Calculated properties

orthorhombic Ni$_5$Ti (Cmmm, orthorhombic) by DFT (r2SCAN) => volume 11 Å³/atom
tetragonal AgBa$_2$O$_6$Sb (I4/m, tetragonal) by MACE-MPA-0 (machine-learned potential) => volume 16 Å³/atom